* Li3ScHfO5 (space group Cm), neutral O vacancy defect, O-rich conditions: DFT (r2SCAN) formation energy 7.08 eV
* Er8Os5Ag3 (space group Pm-3m), neutral Os vacancy defect, Os-rich conditions: DFT (r2SCAN) formation energy 0.44 eV
* ZnTi2N3 (space group R3m), neutral Zn vacancy, Zn-rich: DFT (r2SCAN) formation energy 0.26 eV
* Ta3NbO4(AsO4)4 (space group P4), neutral O vacancy defect, O-rich conditions: DFT (r2SCAN) formation energy 2.41 eV
* K5Ba3Bi4Hf4O24 (space group P-42m), neutral O vacancy defect, O-rich conditions: DFT (r2SCAN) formation energy 0.21 eV
* CaAg2O4 (space group I41/a), neutral O vacancy defect, O-rich conditions: DFT (r2SCAN) formation energy 1.63 eV
* CdAs2O6 (space group P-31m), neutral O vacancy defect, O-rich conditions: hybrid DFT (HSE06) formation energy 3.96 eV
* Y12Si24N43 (space group Cmm2), neutral N vacancy defect, N-rich conditions: DFT (r2SCAN) formation energy 3.42 eV